Calculated properties

DFT (LDA) gives GaAlInBP₄ [Pm] a mixing energy relative to GaAl₂BP₄ and GaIn₂BP₄ in the Amm2 structure of 11.86 meV atom⁻¹.